First-principles data

formula & space group & functional & remark & heat of formation [eV atom⁻¹] \\
\hline
BAlAsSb & Pmm2 & r2SCAN+rVV10 & - & 0.10 \\
Sc$_3$Au$_3$Ba$_2$O$_8$ & R32 & MACE-MPA-0 (machine-learned potential) & - & -1.97 \\
Co$_3$Ir$_3$MoTi & Pm & optB88-vdW & doubtful: it includes the strain energy of another functional's geometry & -0.39 \\
Ge$_2$SnSe$_2$Te & I4/mmm & PET-OMat-S (machine-learned potential) & - & -0.17 \\
PbBeSTe & R3m & LDA & - & -0.51 \\
InGa3P4 & P3m1 & PBE & - & -0.34 \\
Sn$_2$ZrBa$_3$O$_9$ & P-3m1 & PBE & doubtful: it includes the strain energy of another functional's geometry & -2.55 \\
ordered Na$_{0.75}$Rb$_{0.25}$F & Pm-3m & LDA & doubtful: it includes the strain energy of another functional's geometry & -2.69 \\